Calculated properties

Compound, Case, Method, Remark, Result
regular Ge-Si bond near the SiO2/Ge(001) interface, "0.2 Å into the amorphous SiO2 from interface 2, at a site bonded to 2 Ge + 1 O + 1 Si, Fermi level at the VBM of Ge", HISS, one site in one model; includes a wider rearrangement of the stack; the defect moves or rebonds away from this site; not converged with the cell's size; not checked against measurements, "formation energy referenced to the neutral as-built site, charge state +2 0.10 eV"
β-PbF2(111), "reaction PbH* + F* → Pb vacancy + PbHF(g) at a top Pb atom (originally bonded to 7 F), 1.35 nm² cell", r²SCAN+rVV10, not checked against measurements; may include a rearrangement of the surface; the vacancy's form may be peculiar to r2SCAN+rVV10, ΔE_des of the etch product 2.41 eV